When gaseous Co(OOH)(CO)3 is calculated with r2SCAN-D4//ωB97X-D3(BJ), the energy of the singlet relative to the triplet is 3.6 kJ/mol. We ran r2SCAN-D4//ωB97X-D3(BJ) on gaseous Pt(CH3O)F5 (remark: the singlet is spin-contaminated, so the true gap may be twice this; a species has a lower, rearranged form; strong spin-orbit coupling is left out) and found that its energy of the singlet relative to the triplet is 8.6 kJ/mol. When gaseous Mo(CH3N(CH3)NH)Br3 is calculated with PW6B95-D3(BJ)//ωB97X-D3(BJ) (remark: the singlet is spin-contaminated, so the true gap may be twice this), the energy of the singlet relative to the triplet is 30.9 kJ/mol. We ran PBE0-D3(BJ)//ωB97X-D3(BJ) on gaseous RhO(hfac)(CO) (hfac: hexafluoroacetylacetonate) (remark: the singlet is spin-contaminated, so the true gap may be twice this) and found that its energy of the singlet relative to the triplet is 30.6 kJ/mol.